Crystal	Symmetry	Case	Theory	Result
4H-CSi	P63mc, no. 186	pair made of interstitial carbon and silicon-site magnesium, polytype 4H, quasicubic (k) Si lattice site, defect charge -1, total spin 1/2, point group ≈ Cs	r2SCAN on HSE06 geometries	total spin-up minus spin-down population of the C atoms 0.76 electrons; total spin-up minus spin-down population of the Mg atoms 0.00 electrons; total spin-up minus spin-down population of the Si atoms 0.24 electrons
beta-Si3N4	P63/m	C on Si's site next to Hf on Si's site, charge -3, spin 1/2, about C1 symmetry	r2SCAN on HSE06 geometries	total spin-up minus spin-down population of the C atoms 0.53 electrons; total spin-up minus spin-down population of the Hf atoms 0.07 electrons; total spin-up minus spin-down population of the N atoms 0.29 electrons; total spin-up minus spin-down population of the Si atoms 0.11 electrons
C	Fd-3m, no. 227	technetium at a substitutional site, +1 charge state, spin-1, nearly tetrahedral (Td)	DD-PBE0 on HSE06 geometries	total spin-up minus spin-down population of the C atoms 0.45 electrons; total spin-up minus spin-down population of the Tc atoms 1.55 electrons